Calculated properties

At the transition-state theory on rev-vdW-DF2//r2SCAN+rVV10 (no better than guessing on published processes) level, the initial uptake of MoOCl4 after the inhibitor acetylacetone (enol) (100 Pa; a layer with a one-molecule gap in each cell wherever it stays) on bare W(110) as against amorphous SiO2 with 4.1 × 10¹⁴ OH/cm² (partial pressure of the precursor: 10 Pa) (remark: this method missed its lab check on sticking probabilities; first steps on ideal surfaces, not a film's selectivity; one patch of a glass that a learned potential made; the slab has a lower form; this approach missed its lab check on selectivity; uptake on W(110) may be too high) shows a base-10 logarithm of the uptake rate on W(110) relative to SiO2 at 250 °C of 2.3, a base-10 logarithm of the uptake rate on W(110) relative to SiO2 at 400 °C of 2.9 and a base-10 logarithm of the uptake rate on W(110) relative to SiO2 at 550 °C of 3.2.